TaWSe2Te2 (P3m1)
functional: PBE
remark: doubtful: it includes the strain energy of another functional's geometry
E_f: -0.3 eV/atom

BiRuO3 (No. 99)
functional: PBE
remark: doubtful: it includes the strain energy of another functional's geometry
E_f: -0.8 eV/atom

Zn4SSe2Te (Cm)
functional: r2SCAN
E_f: -0.8 eV/atom

Sr2BiTaO6 (P4/mmm)
functional: SevenNet-0 (machine-learned potential)
E_f: -2.3 eV/atom

SnGeP2 (I-42d)
functional: PBEsol
E_f: 0.1 eV/atom

Sr4V2CO9 (Imm2)
functional: PBE+U
E_f: -2.7 eV/atom

SnBi (No. 119)
functional: PET-OMat-S (machine-learned potential)
E_f: 0.0 eV/atom

Sn2GeSiO8 (No. 1)
functional: SevenNet-l3i5 (machine-learned potential)
E_f: -1.8 eV/atom

K3Cl2I (P-6m2)
functional: MACE-MPA-0+D3(BJ) (machine-learned potential)
E_f: -2.0 eV/atom

LuMn2Sb2 (No. 164)
functional: PET-OMat-S (machine-learned potential)
E_f: -0.2 eV/atom

TaNbCN (No. 8)
functional: PBE
E_f: -0.7 eV/atom

rock-salt HfC (Fm-3m)
functional: rSCAN
E_f: -1.1 eV/atom
experiment: formation enthalpy -230.3 kJ/mol (B1, 298 K)

SnSiS2F2 (No. 31)
functional: LDA
remark: doubtful: it includes the strain energy of another functional's geometry
E_f: -1.5 eV/atom

MoSn3S7Te (R3m)
functional: PBE
E_f: -0.3 eV/atom

LiNbSe3 (No. 15)
functional: r2SCAN
E_f: -0.9 eV/atom

BaAl2HfO6 (No. 155)
functional: PBEsol
E_f: -3.0 eV/atom

TiTaRu2 (No. 10)
functional: PBE
E_f: -0.2 eV/atom

InAlSe3 (No. 8)
functional: vdW-DF-cx
remark: doubtful: it includes the strain energy of another functional's geometry
E_f: -0.7 eV/atom

Y2Mn2AlSb (No. 38)
functional: RPBE
remark: doubtful: it includes the strain energy of another functional's geometry
E_f: -0.3 eV/atom

Zr5C2N3 (No. 12)
functional: PET-OMat-S (machine-learned potential)
E_f: -1.5 eV/atom

Re4SeTe7 (No. 156)
functional: rev-vdW-DF2
E_f: 0.2 eV/atom

CdS5 (No. 31)
functional: PBE+D4
E_f: -0.1 eV/atom

ZnSiN2 (No. 160)
functional: PBE+D3(BJ)
remark: doubtful: it includes the strain energy of another functional's geometry
E_f: -0.6 eV/atom

Al3PSb2 (No. 156)
functional: PBEsol
E_f: -0.2 eV/atom